crystal	theory	remark	result	observed
CaMoO₄ (001) on a CaO (100) substrate	r²SCAN+rVV10 with HSE06 band edges	-	valence band lineup (CaMoO₄ measured from CaO) -2.27 eV; conduction band lineup (CaMoO₄ measured from CaO) -2.76 eV	-
Ag₃Sn (001) on top of TiSi₂ (111) (Fddd), lattice match 2	r²SCAN+rVV10	-	interface separation energy 1.43 J m⁻²; shortest nearest-neighbor distance across the interface 2.55 Å; ΔΦ (Ag₃Sn relative to TiSi₂) -0.177 eV	-
BeS (110) on top of AgCl (110)	r²SCAN+rVV10	-	interface separation energy 0.698 J m⁻²; shortest nearest-neighbor distance across the interface 2.00 Å; interfacial dipole shift 0.298 eV	-
TaNi₂ (110)/hexagonal Si₃N₄ (0001) interface	r²SCAN+rVV10 with HSE06 band edges	this method failed a lab check: a barrier's change between two metals on one substrate	Schottky barrier Φ_n 4.16 eV; Schottky barrier Φ_p 1.63 eV	-
NiSi₂ (111)/CaCl₂ (010) interface	r²SCAN+rVV10 with HSE06 band edges	this method failed a lab check: a barrier's change between two metals on one substrate	Schottky barrier Φ_n 3.20 eV; Schottky barrier Φ_p 3.84 eV	-
P-3m1 SnS2(0001) on P41212 MgAs4(100)	r²SCAN+rVV10 with HSE06 band edges	-	valence band lineup (SnS₂ measured from MgAs₄) -1.51 eV; conduction band lineup (SnS₂ measured from MgAs₄) -0.627 eV	-
I41/amd Sn(110) on I41/amd MoB(001)	r²SCAN+rVV10	-	interface separation energy 2.03 J m⁻²; shortest nearest-neighbor distance across the interface 2.33 Å; ΔΦ (Sn relative to MoB) -0.104 eV	-
GaAs (111)B on a rhombohedral Al₂O₃ (0001) substrate	r²SCAN+rVV10 with HSE06 band edges	-	valence band lineup (GaAs measured from Al₂O₃) 3.10 eV; conduction band lineup (GaAs measured from Al₂O₃) -3.79 eV	the interface of GaAs with Al2O3: valence band offset 3.67 eV (GaAs's edge is the higher, film, HR-XPS core-level), conduction band offset 2.09 eV (Al2O3's edge is the higher, (100) face, ALD film on S-passivated n-GaAs, XPS and energy loss)
LaBi (100) on top of AlGa₃N₄ (010) [wurtzite (11-20)]	r²SCAN+rVV10	-	shortest nearest-neighbor distance across the interface 2.47 Å; interfacial dipole shift -0.448 eV	-
Pm-3m RuAl(111) on R-3m Bi2Te2Se(0001)	r²SCAN+rVV10	-	shortest nearest-neighbor distance across the interface 2.64 Å; interfacial dipole shift 0.360 eV	-
HfN (100) on top of ScPtSb (100)	r²SCAN+rVV10	this method failed a lab check: work of separation	interface separation energy 2.04 J m⁻²	-
Im-3m Mo(110) on P63/mmc YCuO2(10-10)	r²SCAN+rVV10	-	shortest nearest-neighbor distance across the interface 2.11 Å; interfacial dipole shift 1.25 eV	-
GaSb/InAlAs (In fraction 0.625), (001) orientation, at the in-plane lattice constant of GaSb	HSE06+SOC	-	conduction band lineup (In₀.₆₂₅Al₀.₃₇₅As measured from GaSb) -0.419 eV; valence band lineup (GaSb measured from In₀.₆₂₅Al₀.₃₇₅As) 0.628 eV; calculated band gap of GaSb 0.589 eV; calculated band gap of In₀.₆₂₅Al₀.₃₇₅As 0.798 eV	-
tetragonal YSi₂ (001)/BaAu₂O₄ (110) interface	r²SCAN+rVV10 with HSE06 band edges	this method failed a lab check: a barrier's change between two metals on one substrate	Schottky barrier Φ_n 0.744 eV; Schottky barrier Φ_p 2.26 eV	-
BiS₂ (110) on a GeS (100) substrate	r²SCAN+rVV10 with HSE06 band edges	-	valence band lineup (BiS₂ measured from GeS) -0.312 eV; conduction band lineup (BiS₂ measured from GeS) -0.575 eV	-
Ni₂B (101) on top of Al (111)	r²SCAN+rVV10	-	interface separation energy 4.08 J m⁻²; shortest nearest-neighbor distance across the interface 2.23 Å; ΔΦ (Ni₂B relative to Al) 0.858 eV	-